An O atom (bonded to H and C; accepting an H bond from O, donating an H bond to O) of intact adsorbed acetylacetone (enol) on dried non-crystalline SiO2 with strained, surface-exposed Si and free OH at an areal density of 1.4 nm⁻² (surface concentration Γ = 0.69 nm⁻²) was studied in r2SCAN ΔSCF on r2SCAN+rVV10 geometries (remark: its lab check passed, but had no case like this; one small patch, and a learned potential made the glass; the surface is metastable, as it has a lower form; at best metastable, as a reacted form is lower), where its O 1s XPS binding energy referred to the vacuum level of the surface before adsorption and calibrated to a single measured peak equals 539.60 eV, its O 1s core-level shift with respect to the substrate line equals 1.43 eV, its O 1s initial-state shift vs. the substrate line equals 1.83 eV and its screening component of the substrate-referenced oxygen 1s binding-energy shift equals -0.40 eV.